Na2SrZn2S4 (space group C2/m) was studied in r2SCAN, where its electron effective mass along the b axis equals 0.28 m_e, its effective electron mass along c* equals 0.28 m_e and its m_e* along a equals 0.35 m_e.
Within r2SCAN, CeTm3S6 (space group P21/m) is found to have an electron effective mass along the b axis of 0.45 m_e, an effective electron mass at 13° to the ab-plane normal of 0.89 m_e and an electron effective mass at 13° from the a axis of 1.5 m_e.